First-principles data

[HSE06] α-trisilicon tetranitride (P31c), B_Si, substitutional on Wyckoff letter c (multiplicity 6), nitrogen coordination number 4, mean neighbour distance 1.73 Å: shortest B–N separation, defect charge 0 = 1.58 Å, off-centre displacement of the B atom at charge 0 = 0.08 Å